Simulation summary

Crystal & Symmetry & System & Functional & Distance from S to Ga (the 4 nearest Ga) [Å] & Stretching force constant between S and Ga (the 4 nearest Ga) [eV/Å²] \\
\hline
zinc-blende GaP & F-43m & S on P's site, charge +1 & DFT-PBEsol & 2.45 & 2.9 \\